First-principles data

When the reaction Si-CH3 + HCl → Si-Cl + CH4 of one molecule with one Si-CH3 bond in hydrogenated amorphous silicon carbon nitride (SiCN:H) with 39 at.% H (model composition Si₃₆N₂₂C₂₈H₅₄) (for cleavage of one typical Si–C bond of length 1.87 Å, Si center bound to 4 C, departing C bound to 3 H and 1 Si, angles at C of 111°, 111° and 112° to the bond) is calculated with r2SCAN+rVV10 (remark: the glass is a bond-switching model), the ZPE correction to the energy of the unreacted molecule next to the bond (relative to the free gas and bare glass) is 0.05 eV and the zero-point contribution to the reaction energy (referenced to the isolated molecule and the empty glass, by-product in the gas phase) is 0.08 eV.
When CH₃NCH₂ adsorbate on Ru/Si-terminated RuSi(110) in the CsCl structure is calculated with rev-vdW-DF2 (remark: this method missed its lab check), the binding energy to the surface (negative if bound) is -1.27 eV and the ΔE_f (vs. CH₄(g), NH₃(g), H₂(g)) is 1.84 eV.
We ran r2SCAN on r2SCAN+rVV10 geometries on an unsupported 8-cation-layer slab model of the (110) surface of cubic fluorite CeO₂ (Fm-3m) (4 H₂O(ads) per side per cell, cell area 42 Å²) (remark: the same calculation in r2SCAN+rVV10 missed its lab check) and found that its surface energy per unit area (mean of both faces, relative to the crystal and free H2O at 0 K) is -0.3 J m⁻² and its average adsorption energy E_ads per H₂O molecule, referenced to the clean slab (negative if favourable) is -0.956 eV.
We ran B2GP-PLYP-D3(BJ)//ωB97X-D3(BJ) on the gas-phase ion-pair formation e⁻ + MoOCl → MoO⁺ + Cl⁻ + e⁻ (remark: not checked against measurements; a ground state's spin is unsure) and found that its thermodynamic threshold energy at 0 K is 8.67 eV.